r²SCAN predicts that GaFe6Ge (space group #38) (remark: doubtful: it includes the strain energy of another functional's geometry) has a mixing energy relative to Fe3Ge and Fe3Ga in the P63/mmc structure of -2.849 meV/atom.